Computed values

Crystal & System & Method & Remark & Average ICOHP of the F-Ga bonds for added F coordinated to 1 Ga [eV] & Average covalent bond order ICOBI between F and Ga for newly added F bonded to 1 Ga \\
\hline
GaN(101̄0) with one F on each top Ga and one H on each top N, after 1.0 N per nm² are each replaced by 3 F & simulation cell with a 0.99 nm² cross-section parallel to the surface & r2SCAN+rVV10 & a rebuilt layer, which a real surface needn't reach; from a provisional projection & -6.85 & 0.66 \\